Computed values

barium copper indium sulfide BaCu2InS4 in I-42m, #121
functional: r²SCAN
enthalpy of formation: -0.94 eV atom⁻¹

Sr2Pd9Sn4 in P-3m1
functional: r²SCAN
enthalpy of formation: -0.57 eV atom⁻¹

Na2AgCeBr8 in P-1
functional: r2SCAN+rVV10
enthalpy of formation: -1.37 eV atom⁻¹

Y-Ir-Pd compound Y2IrPd in P4/mmm, #123
functional: r²SCAN
enthalpy of formation: -0.90 eV atom⁻¹

sodium silver titanium fluoride Na2AgTiF8 in Cmmm, #65
functional: r²SCAN
enthalpy of formation: -2.90 eV atom⁻¹

Rb2CuBr2Cl2 in Cmce, #64
functional: r2SCAN+U+rVV10
enthalpy of formation: -1.51 eV atom⁻¹

silver copper fluoride AgCuF3 in Imma, #74
functional: r²SCAN
enthalpy of formation: -1.55 eV atom⁻¹

sodium calcium vanadium oxide Na2CaV4O12 in P4/nbm, #125
functional: r²SCAN
enthalpy of formation: -2.66 eV atom⁻¹

Ag2MgAsS4 in I-4, #82
functional: r²SCAN
enthalpy of formation: -0.41 eV atom⁻¹

PbSnO3 in Fd-3m
functional: r²SCAN
enthalpy of formation: -1.46 eV atom⁻¹

EuPtSbO6 in P-31c, #163
functional: r²SCAN
enthalpy of formation: -1.77 eV atom⁻¹

Ba-Ag compound Ba4Ag in P4/nbm, #125
functional: r²SCAN
enthalpy of formation: -0.05 eV atom⁻¹